Computed values

Q: What does r²SCAN+rVV10 give for MgAlSbTe [P3m1]?
A: The shear modulus is 20 GPa and the Young's modulus is 53 GPa.